r2SCAN gives a stack of amorphous HfO2 between TiN(111) electrodes with 5.2 more O per nm² (interface 2) (remark: one small model of the interface; the same calculation in HSE06 failed its lab check on electron barriers) a p-type Schottky barrier height (Fermi level to oxide VBM) of 3.79 eV.
r2SCAN predicts that a W(110)/amorphous Al<sub>2</sub>O<sub>3</sub>/W(110) structure with its oxygen content raised by 6.2 atoms per nm² (IF2) (remark: one small model of the interface; the same calculation in HSE06 failed its lab check on electron barriers) has a p-type Schottky barrier height (Fermi level to oxide VBM) of 3.13 eV.
LAK gives a stack of monoclinic ZrO2(010) between TiN(001) electrodes (interface 1) (remark: one small model of the interface; the same calculation in HSE06 failed its lab check on electron barriers) a p-type Schottky barrier height (Fermi level to oxide VBM) of 3.90 eV.
HSE06 gives a symmetric TaN(001)/a-HfO<sub>2</sub>/TaN(001) capacitor structure (IF2) (remark: one small model of the interface; this method failed its lab check on electron barriers) a p-type Schottky barrier height (Fermi level to oxide VBM) of 4.45 eV.